DFT results

GGA-PBE gives Co2Ni2Cu (R3m) (+1.5% biaxial strain in the (0001) plane, other dimensions held) a net spin moment of 0.87 μ_B/atom. DFT-LDA predicts that VTiSi (F-43m, cubic) has a net spin moment of 1.03 μ_B/atom.